Simulation summary

Compound	Symmetry	Method	Electron band mass [m₀]
Mg2HgCdSe4	P31m	DFT-PBEsol	0.08